DFT results

We ran HSE06 on r²SCAN geometries on an O vacancy holding one H (charge 0; as H on metal; the missing O was bonded to 1 In, 1 Ga and 2 Zn; nearest metals Ga at 2.0 Å, Zn at 2.2 Å, In at 2.3 Å, Zn at 2.4 Å and In at 3.5 Å) in amorphous-phase InGaZnO4 (remark: not checked against measurements; a learned potential made the glass; it may ionize in a larger cell; this form is never the stable one in HSE06) and found that its standard deviation of the whole ESR pattern from In, Ga and H hyperfine splittings is 138.8 mT, its standard deviation of the whole ESR pattern from In, Ga and H hyperfine splittings (without the nucleus that adds most) is 21.5 mT and its participation ratio of the spin (as a share of a cell of about 170 atoms) is 0.023.